Computed values

Calculations on a Zn atom (with a share of the trapped electrons; neighbours O at 1.95, 2.01 and 2.09 Å; nearest metal Ga at 2.54 Å; 1.67 Å from the defect) at an O vacancy with one H 2.1 Å away (charge -1; as H on metal; the missing O was bonded to 1 Ga and 2 Zn; the metals nearest to the vacant site are Ga at 1.4 Å, Zn at 1.7 Å, Zn at 1.7 Å, Zn at 2.9 Å and Ga at 3.2 Å) in a-Ga-Zn-O (cation ratio Ga:Zn = 1:5) with DFT (r2SCAN) (remark: not checked against measurements; a learned potential made the glass; metals trap two of the electrons, and in HSE06 such forms are almost never as stable as charge +1; without the cell's charged background, about 0.2 eV higher per unit of positive charge; with the core hole its sign may differ) yield an initial-state zinc 1s core-electron binding energy minus its mean value in the film without defects of 0.52 eV and a Zn 1s binding energy shift without final-state effects, relative to the same atom in the absence of the defect of 0.84 eV. With DFT (r2SCAN), we obtain for a Zn atom (bonded to 5 O; 2.30 Å from the defect) at an O vacancy (charge +2; the missing O was bonded to 2 In and 2 Zn; nearest metals Zn at 2.3 Å, Zn at 2.3 Å, In at 2.7 Å, In at 3.0 Å and Zn at 3.0 Å) in a-In-Zn-O (cation ratio In:Zn = 1:2) (remark: not checked against measurements; a learned potential made the glass; without the cell's charged background, about 0.2 eV higher per unit of positive charge; with the core hole its sign may differ) an initial-state zinc 1s core-electron binding energy minus its mean value in the film without defects of -0.01 eV and a Zn 1s binding energy shift without final-state effects, relative to the same atom in the absence of the defect of 0.17 eV. Calculations on a Zn atom (bonded to 4 O; 3.68 Å from the defect) at interstitial H (charge -1; as H on metal; nearest metals In at 1.8 Å, Zn at 2.7 Å, In at 2.8 Å, Zn at 2.9 Å and Zn at 2.9 Å) in amorphous In-Zn oxide (In:Zn = 1:5) with DFT (r2SCAN) (remark: not checked against measurements; a learned potential made the glass; usually not the lowest form at this charge; includes a lasting rearrangement of the glass; without the cell's charged background, about 0.2 eV higher per unit of positive charge; with the core hole its sign may differ) yield an initial-state zinc 1s core-electron binding energy minus its mean value in the film without defects of -0.16 eV and a Zn 1s binding energy shift without final-state effects, relative to the same atom in the absence of the defect of -0.05 eV.